First-principles data

YAlO₃ (yttrium monoaluminate) (Imma)
functional: DFT-PBE
hole mass (harmonic mean over directions): 1.003 m_e

C11b moly disilicide, Ta incorporated on the Mo sublattice, 20% Ta-doped
functional: DFT (LDA)
density of states within about 0.4 eV of the Fermi level: 0.227 states/eV per atom

Cl3 H1 Rb4 (P4/mmm), (110)-oriented surface, film thickness 9.7 Å
functional: DFT-PBE
electron affinity: 0.9 eV

lithium lead nitride (LiPbN) (P4₂/mmc)
functional: DFT-PBE
computed band gap: 0.0 eV

In2 S1 Se1 (R3m), isolated sheet, number of layers: 2
functional: PBE+D3
remark: doubtful
ionization potential: 6.2 eV

cesium tin lead bromide (Cs₂SnPbBr₆) (P4/mmm)
functional: DFT (LDA)
remark: doubtful: it includes the strain energy of another functional's geometry
energy of mixing from CsPbBr3 and CsSnBr3 in the Pm-3m structure: 0.977 meV/atom

CdZnSeTe (R3m)
functional: DFT (LDA)
formation energy: -0.4 eV/atom

Al1 As1 B2 Ga3 Sb5 (Cm)
functional: PET-OMat-S (machine-learned potential)
bulk modulus: 57 GPa

Pt2Al3, (10-10) film, about 11 Å thick, with Si for the outermost Al
functional: DFT-PBEsol
work function: 4.9 eV

Ga4AlAs5 (Cm), neutral As interstitial, 30-atom cell
functional: DFT-PBE
computed gap between filled and empty levels: 0.000 eV

alpha-quartz beryllium difluoride (P3₁21), (0001)-oriented surface, film thickness 7.0 Å
functional: PBE+D3
ionization potential: 9.7 eV

Ge1 Pd4 Si1 (P6̄)
functional: r2SCAN+rVV10
remark: doubtful: it includes the strain energy of another functional's geometry
formation energy: -0.6 eV/atom

Ge3 S7 Se1 Sn1 (P3m1)
functional: PBE+D3(BJ)
formation energy: -0.4 eV/atom

Ge3 Si1 (P3m1)
functional: DFT-PBE
energy of mixing from Si and Ge in the P63/mmc structure: 20.02 meV/atom

C2 Ge5 Si3 (R3m)
functional: PBE+D3
density of states within about 0.2 eV of the Fermi level: 0.121 states/eV per atom

hafnium titanium nitride (Hf₂TiN₃) (I4/mmm), Nb incorporated on the Hf sublattice, 1-in-10 replacement
functional: DFT-PBEsol
density of states within about 0.4 eV of the Fermi level: 0.356 states/eV per atom

strontium titanium tin oxide (Sr₂TiSnO₆) (I4/m), (100)-oriented surface, film thickness 8.4 Å
functional: DFT-PBEsol
ionization potential: 6.2 eV

diaspore (HAlO₂) (Pnma)
functional: DFT-PBE
computed band gap: 6.0 eV

titanium vanadium sulfide (TiVS₂), (010)-cut slab, thickness t ≈ 12 Å (ordered-cell indices)
functional: DFT (r2SCAN)
work function: 3.0 eV

As1 Cl1 In1 Li1 (R3m), Se incorporated on the Cl sublattice, 1-in-7 replacement
functional: MACE-MPA-0+D3(BJ) (machine-learned potential)
substitution energy: 1.2 eV

rutile-type chromium(IV) oxide
functional: DFT-PBEsol
density of states within about 0.2 eV of the Fermi level: 0.255 states/eV per atom
spin polarisation near the Fermi level: 100 %
largest spin moment on one atom: 1.717 μB

tantalum tungsten molybdenum carbide (TaW₂Mo₂C₅) (P3m1)
functional: DFT-PBEsol
elastic constant C33: 897.1 GPa
elastic constant C44: 247.4 GPa
Poisson's ratio (Hill average): 0.234

In6 S1 Se5 (Cm), isolated sheet, number of layers: 2
functional: r2SCAN+D3(BJ)
mean distance to the nearest neighbour: 2.614 Å
height between the outermost atoms: 13.80 Å
mean spacing of the layers: 8.421 Å

L10 NiFe (P4/mmm), (101) surface, 6.1 Å film
functional: DFT-PBEsol
density of states within about 0.2 eV of the Fermi level: 0.916 states/eV per atom
spin polarisation near the Fermi level: -63.44 %
largest spin moment on one atom: 2.739 μB